Calculated properties

With BEEF-vdW, we obtain for NiPd2Ta (I4/mmm, tetragonal) a density of states N(E) averaged over approximately EF ± 0.4 eV of 0.484 states/eV per atom.
With PBEsol+DMFT, we obtain for ordered Ta0.5Nb0.5Ir3 (P-6m2, hexagonal) (1 + 1 superlattice) a max. long-lived d moment (PM state) of 0.030 Bohr magnetons, a largest instantaneous d-shell moment m_inst of 1.700 Bohr magnetons and an effective mass enhancement of 1.005.